Calculations on trigonal Al6P3AsSb2 (P3m1) (+1% [0001] uniaxial strain) with GGA-PBEsol yield an E_strain of 0.914 meV per atom and an axial stress under uniaxial loading (tensile positive) of 1.286 GPa.

Calculations on orthorhombic ordered Mg0.5Hg0.5Te (Pmn21) with r²SCAN yield a lowest optical-branch frequency at the BZ center (negative for an imaginary mode) of 17.33 cm-1, an average lattice thermal conductivity at 300 K of 1.208 W/(m K) and a mean κ_lat of the monoisotopic crystal at T = 300 K of 1.216 W/(m K).

Calculations on rhombohedral KRb2ScCl6 (R-3) with revM11 yield a calculated band gap Eg of 10.98 eV.

Calculations on TaWMo2As4 (Amm2) with GGA-PBEsol yield an elastic Debye temperature θD of 427.1 K.

Calculations on triclinic Cs3ZnF6 (P-1) with HSE yield a calculated band gap Eg of 0.00 eV.

With optB88-vdW, we obtain for tetragonal MgPt2In (I4/mmm) ((001) plane strained biaxially by -1.5%) a volume of 16.8 Å³ per atom.

With HSE, we obtain for tetragonal NaAgHgSiTe4 (I-4) an E_f of -0.38 eV per atom.

With HSE, we obtain for trigonal PtSi4C4Sn (P3m1) a volume of 12.6 Å³ per atom.

Calculations on tetragonal CsN3 with GGA-PBEsol (remark: without LO-TO splitting) yield a highest optical phonon frequency at Γ of 2082 cm-1. Measurements on CsN3 (I4/mcm) find a highest zone-centre phonon of 2022 cm⁻¹ (azide antisymmetric stretch (nu3), infrared active).

Calculations on tetragonal NaIn3P2Te2 (P-4m2) (biaxially strained by -3% in the (001) plane, cell otherwise fixed) with HISS yield a calculated Eg (direct) of 1.806 eV, an E_strain of 18.33 meV per atom and a mean in-plane stress σ∥ (positive = tensile) of -3.390 GPa.

Calculations on CoNi3Fe2 (P2/m) with r²SCAN yield a calculated band gap Eg of 0.00 eV.

Calculations on orthorhombic Mg3MoP4 (Pmn21) with r²SCAN (remark: without LO-TO splitting) yield a highest optical phonon frequency at Γ of 427 cm-1.

Calculations on tetragonal YIn4N5 (I-4m2) with GGA-PBEsol yield an electronic DOS in a window of about ±0.2 eV centered on the Fermi energy of 0.039 states/eV per atom.

Calculations on RbTaSBr4 (C2) with rVV10 (remark: without LO-TO splitting) yield a highest optical phonon frequency at Γ of 464 cm-1.

With optB88-vdW+U, we obtain for tetragonal Mg3Hg3Zn2O8 (P4mm) (at the lattice parameters of Mg3Cd3Zn2O8) a calculated band gap Eg of 0.00 eV.

Calculations on tetragonal AlCoB (P4/nmm) with GGA-PBEsol yield an electronic DOS in a window of about ±0.2 eV centered on the Fermi energy of 0.417 states/eV per atom, a VRH shear modulus G of 123.3 GPa, an aggregate Young's modulus Y (VRH) of 307.2 GPa, a stiffness matrix element C11 of 331.6 GPa, a stiffness matrix element C12 of 131.2 GPa and a stiffness matrix element C13 of 130.0 GPa.

With r²SCAN+rVV10, we obtain for monoclinic ordered Sn0.4Ge0.6 (C2/m) an electronic DOS in a window of about ±0.4 eV centered on the Fermi energy of 0.044 states/eV per atom.

Calculations on orthorhombic CrNi5 (Cmmm) with r²SCAN+rVV10 yield a net magnetization of 0.83 μ_B/atom.

Calculations on tetragonal Ti3Pt4 (I4/mmm) with r²SCAN yield a lattice parameter a of 3.345 Å, a c-axis lattice parameter of 19.91 Å, a ρ of 13.77 g/cm3, a mean nearest-neighbour distance of 2.632 Å, a shortest center-to-vertex distance in the Ti coordination polyhedron of 2.578 Å and a maximum distance from Ti to its first-shell neighbors of 3.345 Å.

With r²SCAN, we obtain for tetragonal Na2AgCl3 (I4/mmm) a static εr of 7.3.

With r²SCAN, we obtain for orthorhombic ordered Ba0.5Sr0.5Au2 (Immm) an E_f of -0.80 eV per atom.

Calculations on monoclinic PbSnSSe (P2/m) ((010) plane strained biaxially by -1.6%) with GGA-PBEsol yield an E_strain of 4.650 meV per atom and a mean in-plane stress σ∥ (positive = tensile) of -1.835 GPa.

With PET-OMat-S (machine-learned potential), we obtain for SnPb2SiO8 (C2/m) a K0 of 150 GPa.

With r²SCAN, we obtain for trigonal CaMg5Bi4 (P-3m1) a volume of 28.9 Å³ per atom.

Calculations on rhombohedral KNa2BiBr6 (R3) with WC yield an average electron effective mass of 1.33 m₀.

With GGA-PBEsol, we obtain for BaPtCuZn (R3m) an electronic DOS in a window of about ±0.2 eV centered on the Fermi energy of 0.432 states/eV per atom, a VRH shear modulus G of 24.87 GPa, an aggregate Young's modulus Y (VRH) of 65.86 GPa, a stiffness matrix element C11 of 129.6 GPa, a stiffness matrix element C12 of 62.38 GPa and a stiffness matrix element C13 of 25.37 GPa.

With HSE, we obtain for BaAl2O4 (P6322) (+1.5% uniaxial strain along [1-100], other dimensions held) a lowest optical-branch frequency at the BZ center (negative for an imaginary mode) of 28.38 cm-1.

With PBEsol+DMFT, we obtain for cubic HfRuIrAl (F-43m) (-1% [111] uniaxial strain) a calculated band gap Eg of 0.00 eV.

With GGA-PBEsol, we obtain for AuZn (P4/nmm) (on the lattice of AuAl) an electronic DOS in a window of about ±0.4 eV centered on the Fermi energy of 0.331 states/eV per atom.

Calculations on tetragonal Y2ZrInN (P4/mmm) with HSE yield an electronic DOS in a window of about ±0.2 eV centered on the Fermi energy of 0.513 states/eV per atom.

Calculations on Ru2AlSi (Fm-3m) (+1% uniaxial strain along [110]) with r²SCAN+rVV10 yield an electronic DOS in a window of about ±0.2 eV centered on the Fermi energy of 0.393 states/eV per atom and a ⟨vF⟩ of 6.612 10⁵ m/s.

With HISS+SOC, we obtain for orthorhombic NaBiHf2O6 (Imm2) (+2% [001] uniaxial strain) a calculated band gap Eg of 4.61 eV.